Calculated properties

At the optPBE-vdW level, a neutral vacancy on the palladium sublattice (site 2 of 4) in HfPd$_9$Bi$_2$ intermetallic in No. 123 (periodic cell with 24 atoms) shows a density of states within about 0.4 eV of the Fermi level of 0.476 states/eV per atom.

According to HSE06, a neutral vacancy on the zirconium sublattice (next to 8 Au and 4 Zr) in Zr$_3$Au$_2$In intermetallic in No. 123 (periodic cell with 24 atoms) has a density of states within about 0.4 eV of the Fermi level of 0.711 states/eV per atom.

According to r2SCAN+rVV10, a neutral Zn vacancy in Zr3PdZn2 in P4/mmm (24-atom cell) has a density of states within about 0.4 eV of the Fermi level of 0.787 states/eV per atom.

At the PBEsol level, Si substituting for Ga (12-fold site) in YCu4Ga6 in P-6m2 (16.7% Si) shows a density of states within about 0.4 eV of the Fermi level of 0.302 states/eV per atom.

According to LDA, CoNi2Au3Sn6 in C2/m has a density of states within about 0.4 eV of the Fermi level of 0.497 states/eV per atom.

According to HISS, Sc3Pt2Au in P4/mmm (remark: doubtful: the average over energy may be far from the value at the Fermi level itself, and can even change the other way) has a density of states within about 0.4 eV of the Fermi level of 0.407 states/eV per atom.

At the MVS level, a gold-for-iron substitution in WFe$_4$Zn intermetallic in No. 216 (1-in-16 replacement) shows a density of states within about 0.4 eV of the Fermi level of 0.622 states/eV per atom, a spin polarisation near the Fermi level of -4.85 %, a net spin moment of the cell of 33.04 μB and a largest spin moment on one atom of 2.642 μB.

At the LDA (VWN) level, HfTa$_3$ intermetallic in No. 123 shows a density of states within about 0.4 eV of the Fermi level of 1.499 states/eV per atom.

At the LDA level, neutral aluminum on the cobalt site in ScCo$_4$Al$_8$ intermetallic in No. 139 (periodic cell with 26 atoms) shows a density of states within about 0.4 eV of the Fermi level of 0.569 states/eV per atom.

According to r2SCAN, a gold-for-copper substitution (next to 3 Co and 9 Cu) in CoCu intermetallic in No. 166 (x_Au = 25%) has a density of states within about 0.4 eV of the Fermi level of 0.597 states/eV per atom, a spin polarisation near the Fermi level of -55.06 %, a net spin moment of the cell of 7.416 μB and a largest spin moment on one atom of 1.993 μB.

According to r2SCAN, As substituting for S (site 2 of 7) in TiSn3S7Te in P3m1 (1 in 21) has a density of states within about 0.4 eV of the Fermi level of 0.293 states/eV per atom.

According to HSE06, copper gallium aluminum oxide (CuGa$_4$AlO$_8$) in No. 216 has a density of states within about 0.4 eV of the Fermi level of 0.033 states/eV per atom.

According to PBEsol, neutral yttrium on the gold site in Y$_2$AuZn$_5$ intermetallic in No. 11 (periodic cell with 32 atoms) has a density of states within about 0.4 eV of the Fermi level of 0.564 states/eV per atom.

At the rev-vdW-DF2 level, neutral interstitial nitrogen in Ti$_2$Al$_5$ intermetallic in No. 2 (periodic cell with 28 atoms) shows a density of states within about 0.4 eV of the Fermi level of 0.585 states/eV per atom.

According to r2SCAN+rVV10, W substituting for Zr in Sc3Zr3FeBi2 in P-62m (11.1% W) (remark: doubtful: the cells may differ in a second way, such as a distortion that only some of them made, so their differences needn't come from the stated change) has a density of states within about 0.4 eV of the Fermi level of 0.916 states/eV per atom.

According to LDA, a neutral vacancy on the nickel sublattice (site 1 of 3) in cobalt nickel germanide (CoNi$_3$Ge$_4$) in No. 6 (periodic cell with 32 atoms) has a density of states within about 0.4 eV of the Fermi level of 0.394 states/eV per atom.

At the HSEsol level, a neutral Pt vacancy (site 1 of 5) in MgHfPt14 in P4/mmm (32-atom cell) shows a density of states within about 0.4 eV of the Fermi level of 0.780 states/eV per atom.

According to HSE06, a neutral vacancy on the magnesium sublattice (10-fold site) in Ba$_2$Mg$_{17}$ intermetallic in No. 166 (periodic cell with 38 atoms) has a density of states within about 0.4 eV of the Fermi level of 0.471 states/eV per atom.

According to optB86b-vdW, neutral silicon on the iron site in manganese iron silicide (Mn$_3$Fe$_8$Si$_5$) in No. 221 (periodic cell with 32 atoms) has a density of states within about 0.4 eV of the Fermi level of 0.652 states/eV per atom, a spin polarisation near the Fermi level of 74.90 %, a net spin moment of the cell of 20 μB and a largest spin moment on one atom of 2.616 μB.

At the HSE06 level, Mg substituting for Mo (10-fold site) in MoAl4 in Cm (1 in 6) shows a density of states within about 0.4 eV of the Fermi level of 0.204 states/eV per atom.

According to PBEsol, indium tin bismuth antimonide (In$_4$Sn$_4$Bi$_3$Sb) in No. 156 has a density of states within about 0.4 eV of the Fermi level of 0.465 states/eV per atom and an energy of mixing from InSnSb and InSnBi in the P3m1 structure of 2.051 meV/atom.

At the r2SCAN level, ruthenium iridium oxide (RuIr$_3$O$_8$) in No. 71 shows a density of states within about 0.4 eV of the Fermi level of 0.463 states/eV per atom.

At the LDA level, neutral tellurium on the tungsten site (next to 6 Se) in WTaSe$_3$Te in No. 156 (periodic cell with 36 atoms) (remark: doubtful: the cells may differ in a second way, such as a distortion that only some of them made, so their differences needn't come from the stated change) shows a density of states within about 0.4 eV of the Fermi level of 0.453 states/eV per atom.

According to r2SCAN-L, B11 AuTi has a density of states within about 0.4 eV of the Fermi level of 0.586 states/eV per atom.

At the PBEsol level, uranium tungsten boride (UWB$_4$) in No. 65 shows a density of states within about 0.4 eV of the Fermi level of 0.811 states/eV per atom, a spin polarisation near the Fermi level of 7.37 % and a largest spin moment on one atom of 0.301 μB.

According to LDA, MgIr2In in Fm-3m has a density of states within about 0.4 eV of the Fermi level of 0.383 states/eV per atom.

According to r2SCAN, a neutral vacancy on the calcium sublattice in calcium indium nitride (CaInN) in No. 129 (periodic cell with 24 atoms) has a density of states within about 0.4 eV of the Fermi level of 0.248 states/eV per atom.

At the BEEF-vdW level, a neutral B vacancy in Sc2Co6B in Fm-3m (36-atom cell) shows a density of states within about 0.4 eV of the Fermi level of 1.104 states/eV per atom, a spin polarisation near the Fermi level of -55.88 %, a net spin moment of the cell of 19.87 μB and a largest spin moment on one atom of 1.262 μB.

At the PBEsol level, Mn substituting for Rh (site 1 of 2) in La8Rh5Co in I-4 (1 in 10) shows a density of states within about 0.4 eV of the Fermi level of 0.703 states/eV per atom, a spin polarisation near the Fermi level of -14.76 %, a net spin moment of the cell of 2.798 μB and a largest spin moment on one atom of 3.105 μB.

According to r2SCAN, a lithium-for-silver substitution (site 2 of 4) in Ag$_5$Al$_3$ intermetallic in No. 107 (x_Li = 10%) has a density of states within about 0.4 eV of the Fermi level of 0.227 states/eV per atom.

At the r2SCAN level, a palladium-for-nickel substitution (site 1 of 4) in MgSc$_3$Ni$_8$ intermetallic in No. 8 (1-in-24 replacement) shows a density of states within about 0.4 eV of the Fermi level of 0.796 states/eV per atom.

At the BEEF-vdW level, a manganese-for-tin substitution in palladium tin selenide (Pd$_5$SnSe) in No. 123 (1-in-4 replacement) shows a density of states within about 0.4 eV of the Fermi level of 0.515 states/eV per atom, a spin polarisation near the Fermi level of -1.37 %, a net spin moment of the cell of 4.842 μB and a largest spin moment on one atom of 4.167 μB.